Crystal; Symmetry; Case; Theory; Cell volume per atom [Å3/atom]
Al2Ga2PAs2Sb; Amm2, No. 38; 1:1 superlattice; r²SCAN; 23.8